The reaction O-H* + SiMe3(OMe) + NH3 → O-SiMe3* + MeOH + NH3 (first ligand exchange) on low-cristobalite SiO2(101) with 4.9 single silanol groups per square nanometre (1.63 nm² cell) was studied in r²SCAN+rVV10 (remark: not checked against measurements), where its co-adsorption energy of both molecules before reaction (negative if bound) equals -1.54 eV, its reaction energy (from the separated reactants to the separated products) equals -0.33 eV, its reaction energy (from the separated reactants to the separated products, at the best site found) equals -0.45 eV, its reaction energy (from the separated reactants to the adsorbed products, before desorption) equals -1.49 eV and its desorption energy of both gaseous products equals 1.15 eV.